DFT results

At the MACE-MPA-0 (machine-learned potential) level, SrCoSi (P4/nmm) shows a Hill-averaged shear modulus GH of 24.68 GPa, a Hill-averaged Young's modulus of 62.07 GPa, an elastic modulus C11 of 113.2 GPa, an elastic modulus C12 of 18.99 GPa, an elastic modulus C13 of 29.62 GPa and an elastic modulus C33 of 40.87 GPa.

According to r2SCAN, TiNb5 intermetallic (C2/m) has a density of states within about 0.2 eV of the Fermi energy of 1.463 states/eV per atom.